Formula; Symmetry; Case; Functional; Photodiode cut-off frequency [GHz]; Photodiode quantum efficiency (QE) at 355 nm [%]; Bandwidth-efficiency product [GHz]; Photodiode saturation current density [A/cm²]
BaAgBiSe₃; P2₁/c, no. 14; wavelength: 355, thickness: 2000, diameter: 50, bias: 3, gap: HSE06, bands: semilocal; a photodiode's simulation (drift-diffusion, with HSE06's gap and AMSET on r²SCAN's bands); 1.13; 100; 1.13; 139.7